compound & symmetry & system & functional & remark & initial-state Hf 4f binding-energy shift from the perfect crystal (one atom 2.6 Å from the defect's centre) [eV] & initial-state Hf 4f binding-energy shift from the perfect crystal (one atom 2.7 Å from the defect's centre) [eV] & initial-state Hf 4f binding-energy shift from the perfect crystal (one atom 3.0 Å from the defect's centre) [eV] & initial-state Hf 4f binding-energy shift from the perfect crystal (one atom 3.4 Å from the defect's centre) [eV] \\
\hline
monoclinic hafnium oxide & P2$_1$/c, no. 14 & vacancy–Sc complex (VO–ScHf), q = -1, 4-fold coordinated O site, host O–Hf bond lengths 2.14–2.25 Å & DFT-r2SCAN & such values missed their lab check, which had only other elements; the frozen core may make Hf's shifts 10 to 20% too large & -0.52 & -0.56 & -0.33 & -0.30 \\